Computed values

Calculations on tetragonal SnO2 (100) (I4/m, #87) (16.2 Å thick film) with PBE yield a calculated smallest direct gap of 1.038 eV. Measurements on bulk SnO2 (P42/mnm) find a band gap of 3.5 eV (approximate).